r2SCAN+rVV10 shifted to the HSE06 gap predicts that Fr2NaAcI6 in Fm-3m has a refractive index at long wavelengths of 1.86, an electronic permittivity of 3.47, a refractive index at 589 nm of 1.92, a Abbe number of 22, an onset of direct absorption at 1 per μm of 4.77 eV and a computed onset above band gap of 0.26 eV.

r2SCAN+U shifted to the HSE06 gap predicts that monoclinic VBO3 in P2_1/m has a refractive index at long wavelengths of 1.97, an electronic permittivity of 3.88, a refractive index at 589 nm of 2.04, a birefringence at long wavelengths of 0.167, a birefringence at 589 nm of 0.219 and a Abbe number of 15.

r2SCAN shifted to the HSE06 gap gives monoclinic MgMnScS4 in C2/c a refractive index at long wavelengths of 2.76, an electronic permittivity of 7.59, a refractive index at 589 nm of 2.45, a birefringence at long wavelengths of 0.195, a birefringence at 589 nm of 0.690 and an onset of direct absorption at 1 per μm of 1.32 eV.

r2SCAN shifted to the HSE06 gap predicts that Y2Ag2US6 in C2/m has a refractive index at long wavelengths of 2.30, an electronic permittivity of 5.28, a refractive index at 589 nm of 2.40, a birefringence at long wavelengths of 0.109, a birefringence at 589 nm of 0.135 and an onset of direct absorption at 1 per μm of 2.74 eV.

r2SCAN+rVV10 shifted to the HSE06 gap predicts that tetragonal InPS4 in P-42c has a refractive index at long wavelengths of 2.20, an electronic permittivity of 4.83, a refractive index at 589 nm of 2.28, a birefringence at long wavelengths of 0.122, a birefringence at 589 nm of 0.136 and a Abbe number of 19. In experiments on InPS4 (I-4), the refractive index is 2.3495 (at 643.8 nm, in the basal plane).

r2SCAN shifted to the HSE06 gap predicts that trigonal Ba3CaOs2O9 in P-3m1 has a refractive index at long wavelengths of 2.41, an electronic permittivity of 5.83, a refractive index at 589 nm of 2.71, a birefringence at long wavelengths of 0.004, a birefringence at 589 nm of 0.002 and an onset of direct absorption at 1 per μm of 2.75 eV.

r2SCAN+rVV10 shifted to the HSE06 gap predicts that triclinic SrB2O(OH)6·2H2O in P-1 has a refractive index at long wavelengths of 1.53, an electronic permittivity of 2.34, a refractive index at 589 nm of 1.54, a birefringence at long wavelengths of 0.021, a birefringence at 589 nm of 0.021 and a Abbe number of 89.

r2SCAN shifted to the HSE06 gap with spin–orbit coupling gives monoclinic BiMgS2Br in C2/m a refractive index at long wavelengths of 2.65, an electronic permittivity of 7.01, a refractive index at 589 nm of 2.95, a birefringence at long wavelengths of 0.277, a birefringence at 589 nm of 0.457 and an onset of direct absorption at 1 per μm of 2.57 eV.

r2SCAN+rVV10 shifted to the HSE06 gap predicts that monoclinic C9H11N3O4 in P2_1 has a refractive index at long wavelengths of 1.77, an electronic permittivity of 3.12, a refractive index at 589 nm of 1.82, a birefringence at long wavelengths of 0.438, a birefringence at 589 nm of 0.506 and a Abbe number of 18.

r2SCAN shifted to the HSE06 gap with spin–orbit coupling gives trigonal KSrBiCl6 in P-31c a refractive index at long wavelengths of 1.80, an electronic permittivity of 3.24, a refractive index at 589 nm of 1.86, a birefringence at long wavelengths of 0.031, a birefringence at 589 nm of 0.034 and a Abbe number of 17.

r2SCAN shifted to the HSE06 gap gives NaScNb(PO4)3 in R3c a refractive index at long wavelengths of 1.74, an electronic permittivity of 3.03, a refractive index at 589 nm of 1.78, a birefringence at long wavelengths of 0.013, a birefringence at 589 nm of 0.012 and a Abbe number of 26.

r2SCAN+rVV10 shifted to the HSE06 gap predicts that rhombohedral Li4RaBi2 in R-3m has a refractive index at long wavelengths of 3.15, an electronic permittivity of 9.95, a refractive index at 589 nm of 4.04, a birefringence at long wavelengths of 0.152, a birefringence at 589 nm of 0.265 and an onset of direct absorption at 1 per μm of 1.23 eV.

r2SCAN+rVV10 shifted to the HSE06 gap gives rhombohedral Li2TeI6 in R-3 a refractive index at long wavelengths of 2.69, an electronic permittivity of 7.24, a refractive index at 589 nm of 3.26, a birefringence at long wavelengths of 0.053, a birefringence at 589 nm of 0.123 and an onset of direct absorption at 1 per μm of 2.59 eV.

r2SCAN shifted to the HSE06 gap predicts that triclinic Zr2ON2 in P1 has a refractive index at long wavelengths of 2.57, an electronic permittivity of 6.59, a refractive index at 589 nm of 2.70, a birefringence at long wavelengths of 0.034, a birefringence at 589 nm of 0.043 and a Abbe number of 16.

r2SCAN shifted to the HSE06 gap predicts that monoclinic Pr6Ti2O6S7 in P2_1/m has a refractive index at long wavelengths of 2.51, an electronic permittivity of 6.28, a refractive index at 589 nm of 2.71, a birefringence at long wavelengths of 0.103, a birefringence at 589 nm of 0.169 and an onset of direct absorption at 1 per μm of 2.37 eV.

r2SCAN+rVV10 shifted to the HSE06 gap predicts that rhombohedral Na3CaIn3Cl8 in R-3m has a refractive index at long wavelengths of 1.88, an electronic permittivity of 3.54, a refractive index at 589 nm of 1.96, a birefringence at long wavelengths of 0.032, a birefringence at 589 nm of 0.016 and a Abbe number of 15.